Computed values

compound; case; functional; remark; ¹⁷O C_Q [MHz]
amorphous InGaZnO4 of low density (5.24 g/cm³); O atom (bonded to 1 In, 1 Ga and 2 Zn at 1.94 to 2.16 Å), defect-free, quenched sample 1; HSE06 on r²SCAN geometries; "such values missed their lab check; a learned potential made the glass; the sign means little, as η is near 1"; 2.93